{"compound": "ScAl3N4", "space_group": "Amm2", "system": "C2 order", "method": "AM05", "remark": "doubtful: it includes the strain energy of another functional's geometry", "relative energy vs. Amm2 ordering [meV/atom]": -0.002}
{"compound": "Nb-Ru-Co-Al compound NbRuCoAl", "space_group": "No. 216", "method": "r2SCAN", "net magnetic moment μ [μB per atom]": 0.25}
{"compound": "Fe-Pt-Pd compound Fe5Pt4Pd", "space_group": "No. 47", "method": "PBEsol+SOC", "electronic density of states near the Fermi level (within about 0.2 eV) [states/eV per atom]": 0.663, "largest on-site spin moment [μ_B]": 2.862, "magnitude of the largest atomic orbital magnetic moment [μ_B]": 0.068}
{"compound": "TiCuAg", "space_group": "P6/mmm", "method": "PBEsol", "cell volume per atom [Å^3/atom]": 14.7}
{"compound": "Mn-Cd-Al compound MnCdAl2", "space_group": "No. 139", "method": "PBEsol", "remark": "not the ground state", "electronic density of states near the Fermi level (within about 0.2 eV) [states/eV per atom]": 0.446, "mean Fermi speed [10⁵ m/s]": 2.699, "largest on-site spin moment [μ_B]": 1.518, "magneto-crystalline anisotropy energy (MAE) per volume (positive values favour an easy axis) [MJ/m³]": -0.415, "orbital magnetic moment of the most magnetic element [μ_B]": 0.027}
{"compound": "ordered MoS0.5Se1.5", "space_group": "No. 1", "method": "HSE06", "remark": "doubtful: it includes the strain energy of another functional's geometry", "relative energy vs. Pm ordering [meV/atom]": 17.78}
{"compound": "Ta-Mo-Co compound TaMoCo", "space_group": "No. 156", "method": "EAM (force field)", "cell volume per atom [Å^3/atom]": 15.1}
{"compound": "Ti-V-Fe-Co compound TiVFeCo", "space_group": "No. 216", "system": "+0.8% biaxial strain parallel to (001)", "method": "r2SCAN", "remark": "doubtful", "net magnetic moment μ [μB per atom]": 0.43}
{"compound": "Fe-Pt-Co compound Fe7Pt2Co5", "space_group": "No. 123", "method": "MS-B86bl", "net magnetic moment μ [μB per atom]": 2.12}
{"compound": "nickel monogermanide", "space_group": "No. 198", "system": "ε_[111] = -2%, uniaxial", "method": "PET-MAD-S 1.6 (machine-learned potential)", "E_strain [meV/atom]": 1.635, "σ (uniaxial, tension positive) [GPa]": -1.934}
{"compound": "InS", "space_group": "Pnnm", "system": "+1.5% uniaxial strain along [001]", "lab value": "unstrained InS (orthorhombic, Pnnm): electron mass = 0.4 m_e", "method": "PBEsol+D3(BJ)", "remark": "doubtful", "m_e* [m0]": 0.45}
{"compound": "Ge7Si", "space_group": "P-4m2", "system": "-1% uniaxial strain along [100]", "method": "r2SCAN", "cell volume per atom [Å^3/atom]": 22.3}
{"compound": "Ba3RhC3N3", "space_group": "No. 176", "system": "ε_[11-20] = -1.6%, uniaxial", "method": "r2SCAN", "cell volume per atom [Å^3/atom]": 21.5}
{"compound": "W-Pd compound WPd", "space_group": "No. 129", "method": "HSE06", "electronic density of states near the Fermi level (within about 0.2 eV) [states/eV per atom]": 0.745, "mean Fermi speed [10⁵ m/s]": 3.643}
{"compound": "cesium lithium rhodium oxide Cs2Li2RhO4", "space_group": "No. 71", "method": "PBEsol", "cell volume per atom [Å^3/atom]": 15.7}
{"compound": "InAl5P2As4", "space_group": "No. 156", "system": "under 1.5 GPa", "method": "PBEsol", "calculated minimum vertical band gap [eV]": 1.196}